Simulation summary

ordered LaPd2Sb1.5As0.5 (P-4m2) by r2SCAN → N(E) within ~0.4 eV of EF 0.370 states/eV per atom
TiVW4N6 (Pm) by LDA → N(E) within ~0.4 eV of EF 0.426 states/eV per atom
Ti3AuN2 (P63/mmc), neutral Au vacancy, simulation box of 48 atoms by r2SCAN+SOC → N(E) within ~0.4 eV of EF 0.560 states/eV per atom
TiTaMoRu (F-43m), Sc replacing Ta, 1-in-8 replacement by HSE06 → N(E) within ~0.4 eV of EF 0.652 states/eV per atom
Ni3InC (R-3m) by r2SCAN+SOC → N(E) within ~0.4 eV of EF 0.475 states/eV per atom
ordered CaMg0.5Zn0.5Bi2 (C2), Ga replacing Zn, 1-in-4 replacement by r2SCAN+SOC → N(E) within ~0.4 eV of EF 0.245 states/eV per atom
La5Sn2Ge (Pbam) by HSE06 → N(E) within ~0.4 eV of EF 0.752 states/eV per atom
La5CSe4 (I4) by r2SCAN → N(E) within ~0.4 eV of EF 0.460 states/eV per atom
RuCu3Zn4 (P4/mmm), Al substituting for Zn, 1 in 16 by rev-vdW-DF2 → N(E) within ~0.4 eV of EF 0.375 states/eV per atom
BaAg2InSe4 (I-42m), neutral Ba vacancy, simulation box of 32 atoms by optB88-vdW (remark: doubtful: the average over energy may be far from the value at the Fermi level itself, and can even change the other way) → N(E) within ~0.4 eV of EF 0.411 states/eV per atom
CaCu4In8 (C2/m), neutral Cu-on-In antisite (10-fold site), simulation box of 26 atoms by HSEsol → N(E) within ~0.4 eV of EF 0.279 states/eV per atom
Zr3CoGe2 (Pnma) by OFR2 → N(E) within ~0.4 eV of EF 0.701 states/eV per atom
HfFe4Pt (F-43m), neutral Pt vacancy, simulation box of 24 atoms by rSCAN → N(E) within ~0.4 eV of EF 0.702 states/eV per atom, spin polarization around the Fermi energy -52.62 %, maximum site-projected spin moment 2.627 Bohr magnetons
Sr5InGe2 (Fmmm), neutral Sr vacancy (14-fold site), simulation box of 32 atoms by r2SCAN → N(E) within ~0.4 eV of EF 0.797 states/eV per atom
Hf3Ge (P1), neutral Ge interstitial, 32-atom cell by vdW-DF2 → N(E) within ~0.4 eV of EF 0.726 states/eV per atom
ordered BaAg2Sn1.5Ge0.5 (P-4m2), neutral Ge interstitial, simulation box of 30 atoms by r2SCAN → N(E) within ~0.4 eV of EF 0.415 states/eV per atom
BaPtZn3 (I4mm) by PBEsol → N(E) within ~0.4 eV of EF 0.476 states/eV per atom
Ni2Cu7 (P-62m), Pd replacing Cu (13-fold site), Pd doping level: 14.3% by HSE06 → N(E) within ~0.4 eV of EF 0.371 states/eV per atom
CaAuAl (P4/nmm), Pb substituting for Al, 1 in 8 by LDA → N(E) within ~0.4 eV of EF 0.455 states/eV per atom
orthorhombic Cu2GeSe3, Pb replacing Ge, 1-in-5 replacement by HSE06 → N(E) within ~0.4 eV of EF 0.127 states/eV per atom
NbTi3O8 (Pmm2), neutral Nb-on-Ti antisite (site 3 of 3), simulation box of 24 atoms by OFR2 → N(E) within ~0.4 eV of EF 0.523 states/eV per atom
TiMoCoAl (F-43m), Nb substituting for Ti, 25% Nb by TASK → N(E) within ~0.4 eV of EF 0.492 states/eV per atom, spin polarization around the Fermi energy 14.47 %, total spin moment ms of the cell 15.79 Bohr magnetons, maximum site-projected spin moment 1.853 Bohr magnetons
Y2PtZn3 (Pmm2), neutral Zn vacancy (next to 2 Pt and 1 Zn), simulation box of 24 atoms by HSE06 → N(E) within ~0.4 eV of EF 0.554 states/eV per atom
Ni12CrGe5 (P-62m), middle pair by PBEsol → N(E) within ~0.4 eV of EF 0.733 states/eV per atom, spin polarization around the Fermi energy 16.32 %, total spin moment ms of the cell 6.091 Bohr magnetons, maximum site-projected spin moment 2.213 Bohr magnetons, defect–defect interaction energy (negative if attractive) -0.127 eV